[HSE06 on r2SCAN+rVV10 geometries] Sc,P co-doped antipolar orthorhombic Pbca HfO2 with 9.38% Sc and 9.38% P on the cation sites, zero stress, one Hf26Sc3P3O64 special quasirandom structure (SQS) (remark: not checked against measurements): highest occupied state relative to that of the ferroelectric Pca2_1 phase (anion alignment) = -0.07 eV, CBO with respect to the polar Pca21 phase, aligned at the anions = -0.18 eV
[HSE06 on r2SCAN+rVV10 geometries] P42/nmc tetragonal Hf0.75Zr0.25O2 containing 3.12% titanium on the metal sites, zero stress, one Hf23Zr8TiO64 special quasirandom structure (SQS) (remark: not checked against measurements): highest occupied state relative to that of the ferroelectric Pca2_1 phase (anion alignment) = -0.16 eV, CBO with respect to the polar Pca21 phase, aligned at the anions = 0.40 eV